First-principles data

Ta2Nb3 (I4/mmm)
functional: r2SCAN
share of daylight that a film 10 nm thick passes: 30 %